First-principles data

Task: estimate the r2SCAN meta-GGA result for a neutral S vacancy in Cu2ZnSnS4 (space group I-42m) (S-rich).
Answer: defect formation energy 1.99 eV

Task: estimate the r2SCAN meta-GGA result for the neutral point defect V_Ba in Ba3Sc(CO3)F7 (space group No. 63) (Wyckoff position 4c at (0, 0.09, 0.25), Ba-rich limit).
Answer: defect formation energy 11.39 eV